6H-ZnS, under 3 GPa by GGA-PBEsol => static k value 8.6 [measured: ZnS (ZnS type) at ambient pressure: static permittivity 8.3]